Calculated properties

When Lu2Ni2In in Cmmm, #65 (with the a axis shorter than b) is calculated with r2SCAN meta-GGA (remark: not checked against measurements), the share of the projected density of states at the Fermi level (In s orbitals) is 1 % and the share of the projected density of states at the Fermi level (In p orbitals) is 17 %. We ran harmonic transition-state theory on RPBE//rev-vdW-DF2 on the reaction Al(CH3)3* → Al(CH3)2* + CH3* on the Al/Sc termination of Al3Sc(111) precovered by I at 5.2 per nm² (1.16 nm² cell) (remark: the layer rearranges into a higher form than its reference, and a lower one may exist) and found that its log10 of the backward rate constant in s⁻¹ (300 °C, per site at unit coverages) is 4.7 and its log10 of the reaction probability per collision from the gas (300 °C, if the layer doesn't block it) is -20.7. When a surface O atom (bonded to 2 H and Al; donating an H bond to Cl, donating an H bond to O; level with the adsorbate-free surface's top heavy atom) beside intact adsorbed AlCl3 on AlN(0001), with OH on three in four of the top Al atoms and H2O on the rest (coverage 1.00 per nm²) is calculated with r2SCAN on r2SCAN+rVV10 geometries (remark: the slab has an unscreened polarization field; the surface is metastable, as it has a lower form; a bond of the surface opens), the Bader charge of O (ground state) is -1.47 e and the Bader charge of O (with the core hole, counting its charge) is -0.89 e. When Br trapped at a vacancy of W in WN in Pm-3m (Br next to 3 W and 7 N, host N displaced off the lattice sites) is calculated with RPBE on rescaled r2SCAN geometries (remark: not checked against measurements; the lowest interstitial has a host atom off its site, which may take a high barrier to reach; in the undisturbed crystal it would dissolve less, bind to vacancies much more strongly and perhaps move faster; the small cell strains the interstitial, raising its energy), the binding energy of interstitial Br to the vacancy (positive if they attract, without zero-point energy) is 4.27 eV and the binding energy of interstitial Br to the vacancy (positive if they attract, with zero-point energy from r2SCAN) is 4.27 eV. We ran RPBE//rev-vdW-DF2 on ZrF3 on the Al-terminated (110) surface of D0₂₃ ZrAl3 (remark: the same calculation in rev-vdW-DF2 missed its lab check on binding energies) and found that its harmonic free energy of adsorption at 10 Pa (200 °C) is -0.54 eV, its harmonic free energy of adsorption at 10 Pa (300 °C) is -0.26 eV and its harmonic free energy of adsorption at 10 Pa (400 °C) is 0.02 eV. When RuH2(PF3)3* → RuH(PF3)3* + H* on Al/Ru-terminated RuAl(110) is calculated with rev-vdW-DF2, the Ru-H distance in the transition state (breaking bond) is 2.06 Å, the magnitude of the transition state's imaginary frequency (rigid slab) is 275 cm-1, the net Bader charge on the adsorbate in the transition state is -1.21 e and the zero-point correction to the forward barrier is -0.04 eV. When a Ni atom occupying a Mg lattice site in rock-salt MgO (net spin 0 μB at charge +2 and 1 μB at charge +1) is calculated with HISS (remark: this method missed its lab check), the transition level above valence band (+2/+1) is 0.82 eV and the transition level below conduction band (+2/+1) is 6.99 eV. When the band of the skeletal bend at CH bonded to two C and two Ta (mixed with the symmetric Ta-C stretch of CH bonded to two C and two Ta; the lower in wavenumber of 2 such; 2 modes per cell) at the reacting site after the step RuCp2 → Ru(C5H5)* + C5H5* on bare Ta(110) (1.2 nm² cell) is calculated with r2SCAN+rVV10 (remark: such values missed their lab check in r2SCAN+rVV10; the product may have lower forms), the harmonic wavenumber of the band's lowest mode is 526 cm-1 and the harmonic wavenumber of the band's highest mode is 542 cm-1. When the reaction [Mn(C3H4N2)(H2O)5]²⁺ + C3H4N2 ⇌ [Mn(C3H4N2)2(H2O)4]²⁺ + H2O in aqueous solution (ligand, in any protonation state: imidazole) is calculated with PBE0-D3(BJ)/SMD//B3LYP-D4 with no outer waters (remark: the same calculation in ωB97M-V/SMD missed its lab check; the method's mean absolute error on like measurements is 10.0 log units), the log10 of the binding constant at 25 °C is 2.4. When the band of the in-plane vibration of H bonded to three Mo (mixed with the up-and-down vibration of H bonded to three Mo; the higher in wavenumber of 2 such; one mode per cell) at the reacting site before the step OMe* + H* → MeOH (earlier: MeOH dissociates at a bond to H) on clean Mo(110) surface (1.1 nm² cell) is calculated with DFT (PBEsol) (remark: not checked against measurements), the infrared intensity (per cell, field normal to the surface) is 0.3 km/mol. We ran HSE06 hybrid DFT on a S atom occupying a C lattice site in 4H-SiC (4H polytype, charge +1, spin 1/2, on the hexagonal site of C, about Cs symmetry, nucleus: Si with 3 C at 1.84 Å and 1 S at 2.31 Å, with the most spin) and found that its net spin on the atom (in its Voronoi cell) is 0.236 electrons, its net s spin on the atom (in its PAW sphere) is 0.008 electrons, its net p spin on the atom (in its PAW sphere) is 0.088 electrons and its net d spin on the atom (in its PAW sphere) is 0.016 electrons. We ran r2SCAN meta-GGA on Be on Ga's site next to P on N's site in wurtzite GaN in P63mc (charge +1, C1 symmetry, local vibrational mode: the 2nd highest of 8) and found that its share of the mode's kinetic energy (on the defect's Be) is 0.58, its share of the mode's kinetic energy (on an N 1.73 Å from the defect's Be) is 0.10, its share of the mode's kinetic energy (on an N 1.68 Å from the defect's Be, the higher in share of 2 such) is 0.07, its share of the mode's kinetic energy (on an N 1.68 Å from the defect's Be, the lower in share of 2 such) is 0.05 and its angle of the motion from the c axis (for the defect's Be) is 53 degrees.